Simulation summary

tetragonal Hf2Cd [I4/mmm, no. 139], relaxed using the r2SCAN functional | LAK + Boltzmann transport with a constant mean free path (remark: not checked against measurements) | transverse orbital magnetoresistance Δρ/ρ (averaged over three axes, with field times mean free path at 100 T nm): 1.9 % | transverse orbital magnetoresistance Δρ/ρ (averaged over three axes, with field times mean free path at 1000 T nm): 69 % | longitudinal orbital magnetoresistance Δρ/ρ (averaged over three axes, with field times mean free path at 100 T nm): 0.98 % | longitudinal orbital magnetoresistance Δρ/ρ (averaged over three axes, with field times mean free path at 1000 T nm): 16 %
polar o-ZrO2 with 6.25% of the cations replaced by Ce, (001)-oriented film at -2% biaxial strain, single Zr30Ce2O64 special quasirandom structure | r2SCAN+rVV10 | mean Born effective charge of Ce: 5.56 e | mean Born effective charge of Zr: 5.41 e | mean Born effective charge of O: -2.71 e